Computed values

| Compound | Symmetry | Case | Theory | Result |
|---|---|---|---|---|
| ordered Ga0.25Al0.75N | P63mc | - | r2SCAN | net magnetic moment 0.00 μB/atom |
| BaZnO2(01-12) surface | P3121 | - | r2SCAN | adsorption energy of whole H2 in r2SCAN -0.11 eV |
| BaHfS3 | Pnma | - | HSE06 | computed least direct gap 1.68 eV; computed band gap with spin-orbit coupling 1.66 eV |
| ordered Hg0.4Cd0.6Se0.6S0.4 | C222 | - | r2SCAN+rVV10 | density 6.34 g/cm³; energy above competing phases 34 meV/atom; cohesive energy 2.50 eV/atom |
| Ti15W17 | Fm-3m | - | r2SCAN | density 12.39 g/cm³; energy above competing phases 41 meV/atom; cohesive energy 6.44 eV/atom; states at Fermi level 0.93 per eV per atom |
| LiSrLa3ZnSb2O12(01-18) surface | R3 | - | r2SCAN | surface energy 1.20 J/m2 |
| PaO(BO3) | Pmma | - | r2SCAN+rVV10 | shear modulus 37 GPa; Young's modulus 103 GPa |
| Lu2Ge2O7 | Pnma | - | r2SCAN | formation energy -2.77 eV/atom |
| Ba3SiO | Pnma | La on Ba's site | the study of a defect (r2SCAN+rVV10, against HSE06's band edges) | defect's formation energy in mid-gap, under the growth that favours it 0.30 eV |
| NaSr3Pb3Cl13 | R3 | - | r2SCAN | bulk modulus 32 GPa |
| MnNi2Pt3(111) surface | P4/mmm | - | r2SCAN | surface energy 2.18 J/m2 |
| TcP2O6 | C2/c | - | r2SCAN | density 3.65 g/cm³; energy above competing phases 103 meV/atom; cohesive energy 5.30 eV/atom |